Simulation summary

Calculations on Si on Al's site with added H near the interface of amorphous Al2O3 on amorphous InGaZnO4 (0.9 Å into the amorphous Al2O3 from interface 1) with HSE06 (remark: one site in one model; one charge is only metastable; the passivant doesn't stay bonded at the defect; this method missed its lab check) yield a thermodynamic charge-state transition energy (+2/+1) measured from the valence band top of amorphous InGaZnO4 of 5.88 eV and a thermodynamic charge-state transition energy (+2/0) measured from the valence band top of amorphous InGaZnO4 of 3.68 eV.
Calculations on oxygen vacancy near the a-SiO2/a-InGaZnO4 interface (model 2) (at a depth of 0.5 Å in amorphous InGaZnO4 from interface 1) with r²SCAN (remark: one site in one model; one charge is only metastable; the glass itself may hold the carrier; includes a wider rearrangement of the stack; the carrier is trapped on other atoms nearby; the same calculation in HSE06 missed its lab check) yield a thermodynamic charge-state transition energy (-1/-2) measured from the valence band top of amorphous InGaZnO4 of 1.78 eV.
Calculations on O_i near the a-HfO2/a-InGaZnO4 interface (d = 0.7 Å from interface 2 (a-InGaZnO4 side), Hf_1In_1O_1 neighbour shell at q = +1, Hf_2In_1 at q = -2) with r²SCAN (remark: one site in one model; a metastable level in HSE06; the glass itself may hold the carrier; the defect moves or rebonds away from this site; the same calculation in HSE06 missed its lab check) yield a thermodynamic charge-state transition energy (-1/-2) measured from the valence band top of amorphous InGaZnO4 of 1.45 eV.